| Crystal | Symmetry | System | Functional | Lowest q = 0 optical phonon frequency ν_opt (minus sign if imaginary) [cm-1] |
|---|---|---|---|---|
| AlB2-type TaB2 | - | ε_[11-20] = -1%, uniaxial | PET-MAD-S 1.6 (machine-learned potential) | 413.6 |
| LaGa2 | I4_1/amd | - | HSE06 | 60.96 |
| TiPdGe | P-62m | +1% strain along the [11-20] axis, no transverse cell relaxation | PBEsol | 83.57 |
| open-framework Si (Si24) | - | +0.5% (010) biaxial strain | r2SCAN | 60.28 |